First-principles data

α-quartz SiO2 [P3221], N on O's site, charge 0, spin 1/2, about C1 symmetry, nucleus: O with 2 Si at 1.61 to 1.62 Å, 2.74 Å from the atom with the most spin by r2SCAN on HSE06 geometries (remark: in a test radical the isotropic part was over 25% off the all-electron value) -> ¹⁷O Fermi contact term -0.61 MHz, b(¹⁷O) in A∥ = a + 2b -2.27 MHz
wurtzite ZnO [P63mc], Se on O's site, charge +1, spin 1/2, about C1 symmetry, nucleus: O with 4 Zn at 1.92 to 2.00 Å, 3.28 Å from the atom with the most spin by DD-PBE0 on HSE06 geometries (remark: rough, as it's sensitive to the k-mesh) -> ¹⁷O Fermi contact term -5.70 MHz, b(¹⁷O) in A∥ = a + 2b -6.78 MHz